DFT results

- N2RuZr [C2/m, no. 12]: PET-OMat-S (machine-learned potential) formation energy -0.79 eV/atom
- GeRu4Si [Pmn21, no. 31]: r2SCAN+rVV10 formation energy -0.25 eV/atom
- PdRh4Sc5 [P4/mmm, no. 123]: DFT-PBEsol formation energy -0.99 eV/atom
- Al2Fe9Ge [P-3m1, no. 164]: DFT-PBEsol formation energy -0.17 eV/atom
- C5H10F6N2O4Se2 [P21/c, no. 14]: HSE06+D3(BJ) (remark: doubtful: it includes the strain energy of another functional's geometry) formation energy -0.57 eV/atom
- AlCoSc3 [P63/mmc, no. 194]: MACE-MPA-0 (machine-learned potential) formation energy -0.23 eV/atom
- AlCuTe4Zn2 [Ama2, no. 40]: DFT-PBEsol formation energy -0.34 eV/atom
- AgCu2S8Sn3 [R-3m, no. 166]: r2SCAN+SOC formation energy -0.42 eV/atom